Q: What does WC give for rhombohedral cesium bismuth indium bromide CsBiIn2Br6 (R3) (remark: without LO-TO splitting)?
A: The highest zone-center phonon frequency is 146 cm⁻¹.

Task: estimate the MS-B86bl result for Ta3TiRh2 (P4mm).
Answer: volume 16.3 Å³ per atom

Q: What does DFT (r2SCAN) give for Cs5F4I (C2/m) (remark: without LO-TO splitting)?
A: The highest zone-center phonon frequency is 206 cm⁻¹.

Q: What does DFT (r2SCAN) give for MgPt2In (I4/mmm) (+1.5% biaxial strain in the (001) plane)?
A: The strain normal to the (001) plane is -1.750 %.